{"compound": "methylated amorphous SiO2 as a model for SiOCH, with 2.8 Si–CH3 nm⁻² and 1.4 OH nm⁻²", "system": "pyridine adsorbed, 10 Pa gas pressure, 1.45 nm² cell", "method": "transition-state theory on rev-vdW-DF2//r²SCAN+rVV10", "remark": "not checked against measurements; one patch of a glass that a learned potential made; the slab may have a lower form", "log10 of the equilibrium fractional coverage by the intact molecule at 250 °C, ignoring reactions": -5.3}
{"compound": "Cl-exchanged Si(100)-(2×1):H (one H per dimer atom) with 1.7 H per nm² converted to Cl", "system": "1.18 nm² slab cell", "method": "HSE06//r²SCAN+rVV10", "remark": "r2SCAN+rVV10 missed its lab check on level shifts", "highest occupied state of the slab relative to the vacuum level [eV]": -5.86, "LUMO energy of the slab with respect to the vacuum level [eV]": -4.02}
{"compound": "clean TiN(100) surface", "system": "surface Ti atom (bonded to 5 N, and to Cl of the adsorbate; 0.1 Å above the adsorbate-free surface's top heavy atom; one of 2 alike) beside the adsorbed product of the step MoO2Cl* → MoO2* + Cl* (earlier: MoO2Cl2 dissociates at its bond to Cl), at a coverage of 0.86/nm²", "method": "r²SCAN ΔSCF on r²SCAN+rVV10 geometries", "remark": "its lab check passed, but had no case like this; the product may have lower forms", "binding energy offset of the titanium 2p3/2 photoemission peak from the substrate's own peak [eV]": 0.63, "initial-state component of the Ti 2p3/2 binding energy shift with respect to the substrate line [eV]": 0.69, "final-state component of the Ti 2p3/2 CLS (referenced to the substrate line) [eV]": -0.06}
{"compound": "single ruthenium adatom on two pseudomorphic layers of Ag on Ru(0001)", "method": "r²SCAN+rVV10", "remark": "this method missed its lab check on metal adatoms; the adatom is metastable, as it's lower once it enters or rearranges the surface; the added element's arrangement is assumed", "adsorption energy relative to the free atom (negative = bound) [eV]": -2.749}
{"compound": "V_O–H complex near the Si(001)/Si4O5N2 interface", "system": "0.3 Å into the a-Si4O5N2 from interface 1", "method": "r2SCAN", "remark": "one site in one model; this method missed its lab check", "Si–H separation at charge state +1 [Å]": 1.505, "Si-H stretch harmonic vibrational frequency in the +1 charge state [cm-1]": 2087, "fundamental Si-H stretch frequency (anharmonic), charge state +1 [cm-1]": 2013, "harmonic Si–deuterium stretch wavenumber, q = +1 [cm-1]": 1501, "anharmonic Si-D stretching frequency, charge state +1 [cm-1]": 1463}
{"compound": "aqueous-phase hydrolysis of the Si-N linkage by water in the Si(OH)3-NHCH3 cluster representing SiCN", "system": "neat H₂O, associative path, 3 added explicit H₂O", "method": "ωB97M-V/C-PCM//B3LYP-D4", "remark": "this method missed its lab check; ωB97M-V's Si-N barriers are far below those from measured etch rates", "free energy of activation ΔG_act (25 °C, max. rise from reactants or any prior minimum) [kJ mol⁻¹]": 52.4, "log10 of the per-bond transition state theory rate in s⁻¹ at 25 °C in pure H2O": 3.6}
{"compound": "Sc-doped rocksalt GaN with 20.8% of the cation sites substituted", "system": "zero stress, one Ga38Sc10N48 special quasirandom structure (SQS)", "method": "r2SCAN", "remark": "the same calculation in r2SCAN+rVV10 missed its lab check", "total energy relative to the wurtzite structure [meV per formula unit]": 588.7}
{"compound": "single Cr atom adsorbed on the bare Ta-terminated θ-TaN(0001) surface", "method": "rev-vdW-DF2", "closest Ta separation at the energetically most favourable adsorption site [Å]": 2.70, "adsorption height at the most stable site, measured from the clean surface's topmost atom [Å]": 2.09, "Bader charge at the most stable site [e]": 0.01, "absolute Hirshfeld spin moment of the adatom at its most stable site [Bohr magnetons]": 3.69}